First-principles data

We ran r²SCAN on LiZn2GaS4 (I-42m) and found that its direction-averaged hole mass mh (harmonic mean) is 0.590 m0.
When CaBe2N2 (I4/mcm) is calculated with PET-OMAD-S (machine-learned potential), the modulus of rigidity (Hill average) is 67.06 GPa, the isotropic Young's modulus in the Voigt–Reuss–Hill (VRH) scheme is 167.8 GPa, the C11 is 284.8 GPa, the C12 is 218.5 GPa, the C13 is 29.46 GPa and the C33 is 108.7 GPa.
When Ru2Rh4In5Ga (I4mm) (+3% uniaxial deformation along [110], cell otherwise fixed) is calculated with GGA-PBEsol, the density of electronic states g(E) within roughly 0.4 eV on either side of the Fermi level is 0.458 states/eV per atom, the elastic strain energy is 10.50 meV per atom and the stress along the uniaxial loading direction (positive for tension) is 6.843 GPa.
We ran LDA on TlSnI3 (R-3) and found that its C33 is 16.46 GPa, its C44 is 4.61 GPa, its Hill-averaged Poisson ratio is 0.438, its longitudinal wave velocity of the polycrystalline aggregate is 1.880 km s⁻¹, its polycrystalline shear wave velocity is 0.625 km s⁻¹ and its Debye temperature (elastic) is 61.05 K.
When Li2BaGeSe2S2 (Fmm2) is calculated with GGA-PBEsol, the polycrystalline shear wave velocity is 2.236 km s⁻¹ and the Debye temperature (elastic) is 259.7 K.
We ran PBEsol+DMFT on Ta2Pd (P4/nmm) and found that its max. long-lived d moment (PM state) is 0.009 μB, its highest instantaneous on-site magnetic moment of the d electrons is 0.806 μB and its mass enhancement m*/m is 1.005.
When Pt2Pd2Mg (Immm) (at the lattice parameters of Pt2Pd2Zn) is calculated with r²SCAN, the lowest zone-centre optic mode frequency (negative when imaginary) is 70.50 1/cm.
We ran TASK on Li3CeBi2 (P-3m1) and found that its maximum site-projected spin moment is 0.950 μB.